DFT results

When PuOs2Ge2 in I4/mmm is calculated with PET-OMat-S (machine-learned potential), the lowest zone-center optical phonon frequency (negative if imaginary) is 75.28 cm^-1.
When Cs2AuBi in Cmcm (-1.5% biaxial strain in the (100) plane) is calculated with HSE, the calculated min. direct gap is 1.391 eV, the directional harmonic mean hole mass ⟨1/mh*⟩⁻¹ is 1.413 mₑ, the E_strained − E_unstrained is 1.880 meV atom⁻¹ and the avg. in-plane stress (+ = tension) is -0.444 GPa.